Mg5Se2Te3 (I-4m2, tetragonal)
functional: r2SCAN
electron effective mass: 0.22 electron masses

Ba2La2O2Se2S (C2/m)
functional: r2SCAN+D3(BJ)-ATM
electron effective mass: 0.70 electron masses

ZrTeHCl (R3m, rhombohedral)
functional: rVV10
electron effective mass: 0.92 electron masses

AlGaPSb (Pmc21, orthorhombic)
functional: PBEsol
remark: doubtful: the gap is so narrow that the bands may be inverted
electron effective mass: 0.12 electron masses

InPbCrF6 (P3)
functional: TM
electron effective mass: 1.11 electron masses

Au2AlBSe4 (I-4)
functional: r2SCAN
electron effective mass: 0.09 electron masses

ZnGaAlSeTe3 (P1, triclinic)
functional: PBEsol
electron effective mass: 0.38 electron masses

cesium rubidium iridium selenide CsRb2Ir3Se6 (Cm, monoclinic)
functional: r2SCAN
remark: doubtful
electron effective mass: 0.38 electron masses

Al2CO (R-3m)
functional: WC
electron effective mass: 0.27 electron masses

BaCa2SrNb2O9 (P-3m1, trigonal)
functional: r2SCAN
electron effective mass: 0.83 electron masses

KIrS2 (R-3m)
functional: r2SCAN+D3(BJ)-ATM
electron effective mass: 0.41 electron masses

potassium lithium iridium bromide K2LiIrBr6 (P-3m1, trigonal)
functional: TM
electron effective mass: 0.86 electron masses

MgZn5Se4Te2 (P31m, trigonal)
functional: AM05
electron effective mass: 0.13 electron masses

lithium silver gallium selenide LiAgGa2Se4 (I-4, tetragonal)
functional: LDA
electron effective mass: 0.13 electron masses

PbCdSSe (P63mc, hexagonal)
functional: r2SCAN
electron effective mass: 0.50 electron masses

Au2CdHfSe2Te2 (Fmm2, orthorhombic)
functional: PBEsol
electron effective mass: 0.73 electron masses

sodium gallium indium iodide NaGaIn2I6 (R-3, rhombohedral)
functional: r2SCAN+SOC
electron effective mass: 2.47 electron masses

scandium copper oxide Sc3CuO6 (P-1, triclinic)
functional: LDA+U
electron effective mass: 1.40 electron masses

CsBaGaCl6 (P312)
functional: MS-B86bl
electron effective mass: 1.17 electron masses

potassium lutetium indium oxide K2LuInO4 (P2/m, monoclinic)
functional: PBEsol
electron effective mass: 0.32 electron masses

cesium iron fluoride CsFeF6 (R-3m, rhombohedral)
functional: PBEsol+SOC
remark: doubtful
electron effective mass: 8.75 electron masses

SnHfSi2O8 (Cmmm, orthorhombic)
functional: r2SCAN
electron effective mass: 0.41 electron masses

Ga5P3As2 (R3m)
functional: PBEsol
electron effective mass: 0.08 electron masses

Ca2C4N4Se3S (P1, triclinic)
functional: BLYP
remark: doubtful
electron effective mass: 1.51 electron masses